Simulation summary

## fcc Ag, (1 1 1)-oriented surface
r2SCAN meta-GGA results
r2SCAN-calculated sulfur adsorption energy ΔE_S: -0.53 eV